First-principles data

When AsCoPd in P-62m is calculated with anisotropic Eliashberg theory in r²SCAN, the Tc (anisotropic Eliashberg, r2SCAN) is 0.0 K.

When ScTi2N in Cmmm is calculated with anisotropic Eliashberg theory in r²SCAN, the Tc (anisotropic Eliashberg, r2SCAN) is 0.8 K.

We ran anisotropic Eliashberg theory in r²SCAN on kotulskite (PdTe) in P63/mmc and found that its Tc (anisotropic Eliashberg, r2SCAN) is 4.2 K. In experiments on it, the superconducting temperature is 3.85 K (B8_1).